Calculated properties

PBEsol on HSE06 geometries gives a Pt-on-Ga substitution (PtGa) in zinc-blende gallium phosphide (charge -2, spin 1/2, about Cs symmetry, nucleus: P with 1 Pt at 2.32 Å and 3 Ga at 2.33 to 2.34 Å, 2.32 Å from the atom with the most spin) (remark: the isotropic part lacks core polarization; in a test radical the isotropic part was over 25% off the all-electron value) an isotropic ³¹P hyperfine coupling constant of 357 MHz and a b(³¹P) (A∥ = a + 2b) of 53.4 MHz.
DD-PBE0 on HSE06 geometries gives P on Ge's site next to P on Si's site in zinc-blende SiGe (F-43m) (an ordered alloy, charge +1, spin 1/2, about C3v symmetry, nucleus: P with 3 Ge at 2.38 Å and 1 P at 2.68 Å, part of the defect and with the most spin) (remark: the isotropic part lacks core polarization) an isotropic ³¹P hyperfine coupling constant of 1043 MHz and a b(³¹P) (A∥ = a + 2b) of 84.4 MHz.
DD-PBE0 on HSE06 geometries predicts that Si on In's site next to a vacancy of P in zinc-blende InP (F-43m) (charge +1, spin 1/2, about Cs symmetry, nucleus: P with 1 Si at 2.28 Å and 3 In at 2.61 to 2.62 Å, 2.28 Å from the atom with the most spin, mean of 3 alike) (remark: the isotropic part lacks core polarization) has an isotropic ³¹P hyperfine coupling constant of 65.7 MHz and a b(³¹P) (A∥ = a + 2b) of 18.2 MHz.
r2SCAN on HSE06 geometries predicts that the P–Si complex (PSi–SiHf) in hafnium silicate (I4$_1$/amd, tetragonal) (charge 0, spin 1/2, about C1 symmetry, nucleus: P with 4 O at 1.50 to 1.57 Å, part of the defect, 3.39 Å from the atom with the most spin) (remark: the isotropic part lacks core polarization) has an isotropic ³¹P hyperfine coupling constant of 0.22 MHz and a b(³¹P) (A∥ = a + 2b) of 2.04 MHz.